Computed values

Calculations on substitutional Cr on the Ga site (CrGa) in zinc-blende GaAs with DFT-HSE06 (remark: this method missed its lab check) yield a lowest stable charge of -1 e.